DFT results

PET-MAD-S 1.6 (machine-learned potential) predicts that In3PSb2 (I-4m2, tetragonal) has a Voigt–Reuss–Hill shear modulus of 23.28 GPa, an isotropic Young's modulus in the Voigt–Reuss–Hill (VRH) scheme of 60.31 GPa, an elastic stiffness c11 of 85.32 GPa, an elastic stiffness c12 of 22.85 GPa, an elastic stiffness c13 of 39.09 GPa and an elastic stiffness c33 of 69.48 GPa.